{"formula": "aqueous [Sn(OH)3]⁻", "case": "trigonal pyramidal, singlet", "xc": "B3LYP-D4/C-PCM with 12 explicit outer waters", "average Sn–OH bond length [Å]": 2.138, "mean number of H-bonds donated by the solute to the outer waters": 2.7, "mean H-bond count with outer waters (solute as acceptor)": 6}
{"formula": "aqueous [Sn(OH)(H2O)5]³⁺", "case": "octahedral, singlet", "xc": "B3LYP-D4/C-PCM with 12 explicit outer waters", "average Sn–OH bond length [Å]": 2.016, "average tin–water bond length [Å]": 2.104, "mean number of H-bonds donated by the solute to the outer waters": 11, "mean H-bond count with outer waters (solute as acceptor)": 2}